Simulation summary

| Formula | System | Functional | Remark | Result |
|---|---|---|---|---|
| a-HfO2 slab with 6.7 surface OH per nm² | reaction HfCl4 → HfCl3* + Cl* at a full inhibitor layer of butyl(dimethylamino)dimethylsilane (bound by SiMe2(nBu)(NMe2) + H* → SiC6H15* + C2H7N; 2.5 per nm²), 1.19 nm² cell | r2SCAN+rVV10 | not checked against measurements; in the adsorbed product the ligand only bridges to the surface; one patch of a glass that a learned potential made; other bonds change too | final-state energy with products adsorbed, relative to reactants at infinite separation -1.56 eV |
| Cu2O(100) with 5.6 bridging OH per nm² (a model of copper's native oxide), carrying the product of Mo(C6H6)2 → C12H11Mo* + H* (by C-H scission) | reaction Mo(C6H6)(C6H5)* + H2 → Mo(C6H5)(H2)* + C6H6 (with the co-reactant's H-H bond parted), 1.43 nm² cell | HSE06-D3(BJ)//r2SCAN+rVV10 | not checked against measurements; the precursor's own reaction is doubtful | reaction energy from the separated reactants to the separated products 1.56 eV |
| amorphous MoO3 with 4.1 OH per nm² (a model of molybdenum's native oxide) | reaction Hf(NMe2)4 → Hf(NMe2)3* + NMe2* (Hf(NMe2)4 = tetrakis(dimethylamido)hafnium) at a full inhibitor layer of butylphosphonic acid (bound by BuPO3H2 + OH* → PC4H10O3* + H2O; 3.4 per nm²), less one molecule per cell,, 1.46 nm² cell | HSE06-D3(BJ)//r2SCAN+rVV10 | not checked against measurements; a structure isn't fully relaxed; its electronic state is in doubt; one patch of a glass that a learned potential made; other bonds change too; the reference layer relaxed to a lower form | final-state energy with products adsorbed, relative to reactants at infinite separation -1.95 eV |
| clean TiN(100) | reaction [C6H6N]* + GaMe3 → Me* + [C6H6N]GaMe2 (GaMe3 = trimethylgallium) at a full inhibitor layer of aniline (bound by aniline → C6H6N* + ½ H2; 4.5 per nm²), 1.78 nm² cell | optB88-vdW//r2SCAN+rVV10 | not checked against measurements | final-state energy with products adsorbed, relative to reactants at infinite separation 1.45 eV; reaction energy from the separated reactants to the separated products 1.52 eV |
| Si(100)-(2×1):NH2,H (one pair per dimer, NH2 confined to one side of the dimer row) | reaction Si-H* + Hf(NEtMe)4 → Si-Hf(NEtMe)3* + HNEtMe (Hf(NEtMe)4 = tetrakis(ethylmethylamido)hafnium), 1.18 nm² cell | optB88-vdW//r2SCAN+rVV10 | not checked against measurements | final-state energy with products adsorbed, relative to reactants at infinite separation -0.48 eV; reaction energy from the separated reactants to the separated products -0.09 eV; energy of the separated products relative to the separated reactants, with surface annealing -0.51 eV; by-product desorption energy 0.39 eV |
| Si0.5Ge0.5(100)-(2×1) slab with one H adsorbed on each atom of the surface dimers | reaction Ru(dmbd)(CO)3 → Ru(dmbd)(CO)2* + CO (Ru(dmbd)(CO)3 = tricarbonyl(2,3-dimethylbutadiene)ruthenium), 1.22 nm² cell | ωB97M-V//r2SCAN+rVV10 | not checked against measurements; one random arrangement of the alloy | final-state energy with products adsorbed, relative to reactants at infinite separation -0.07 eV; reaction energy from the separated reactants to the separated products 0.08 eV; by-product desorption energy 0.14 eV |
| methylated amorphous SiO2 (a model of SiOCH), with 2.8 Si-CH3 and 1.4 OH per nm², carrying the product of O-H* + Mo(cht)(CO)3 → O-Mo(CO)3(cht·H)* | reaction Mo(CO)3(cht·H)* + H2 → Mo(CO)2(cht·H)(H2)* + CO, 1.45 nm² cell | rev-vdW-DF2//r2SCAN+rVV10 | not checked against measurements; one patch of a glass that a learned potential made; the precursor's own reaction is doubtful; the slab may have a lower form | final-state energy with products adsorbed, relative to reactants at infinite separation 0.83 eV; reaction energy from the separated reactants to the separated products 1.01 eV; by-product desorption energy 0.19 eV |
| β-Si3N4(0001) with 6.0 OH and 6.0 NH per nm², carrying the product of Ru(chd)(CO)3 → Ru(chd)(CO)2* + CO | reaction Ru(chd)(CO)2* + H2 → RuH(CO)2(chd·H)* (and then RuC8H10O2 leaves to the gas), 1.50 nm² cell | ωB97M-V//r2SCAN+rVV10 | not checked against measurements; the reference surface relaxed to a lower form; the slab has a lower form | final-state energy with products adsorbed, relative to reactants at infinite separation -0.77 eV; reaction energy from the separated reactants to the separated products 0.13 eV; by-product desorption energy 0.90 eV |
| clean tungsten (110) surface | reaction Mo(cht)(CO)3 → C10H7MoO3* + H* (by C-H scission; Mo(cht)(CO)3 = tricarbonyl(cycloheptatriene)molybdenum) at a full inhibitor layer of butanal (bound by butanal → C4H7O* + ½ H2; 4.0 per nm²), 1.48 nm² cell | rev-vdW-DF2//r2SCAN+rVV10 | not checked against measurements; a product has no bond to the surface, and might desorb | final-state energy with products adsorbed, relative to reactants at infinite separation 0.00 eV |
| OH/4H-SiC(0001) (one OH on every first-layer Si) | reaction O-H* + Mo(PhEt)2 → O-Mo(PhEt)(PhEt·H)* (Mo(PhEt)2 = bis(ethylbenzene)molybdenum), 0.98 nm² cell | HSE06-D3(BJ)//r2SCAN+rVV10 | not checked against measurements; on the hexagonally stacked one of this polytype's two terraces; the path runs on past a lower product | final-state energy with products adsorbed, relative to reactants at infinite separation 1.34 eV |
| hydroxylated monoclinic ZrO2(-111), with 4.5 bridging OH per nm² | reaction Zr(NMe2)4 → Zr(NMe2)4* (between the inhibitors; Zr(NMe2)4 = tetrakis(dimethylamido)zirconium) at a full inhibitor layer of butanethiol (bound by BuSH + OH* → C4H9S* + H2O; 3.0 per nm²), less one molecule per cell,, 1.33 nm² cell | rev-vdW-DF2//r2SCAN+rVV10 | not checked against measurements | final-state energy with products adsorbed, relative to reactants at infinite separation -1.44 eV |
| (0001) surface of wurtzite CoO bearing 5.7 bridging OH groups per square nanometre, representing cobalt native oxide | reaction Ru(tmm)(CO)3 → C7H5O3Ru* + H* (by C-H scission, and then H2O leaves to the gas; Ru(tmm)(CO)3 = tricarbonyl(trimethylenemethane)ruthenium) at a full inhibitor layer of aniline (bound by aniline + OH* → C6H6N* + H2O; 3.6 per nm²), less one molecule per cell,, 1.40 nm² cell | rev-vdW-DF2//r2SCAN+rVV10 | not checked against measurements; other bonds change too; this method nearly closes the oxide's gap | final-state energy with products adsorbed, relative to reactants at infinite separation 0.56 eV; reaction energy from the separated reactants to the separated products 1.07 eV |